{"compound": "KNbTe2", "space_group": "P63/mmc", "method": "DFT-HSE06", "calculated energy gap [eV]": 0.99}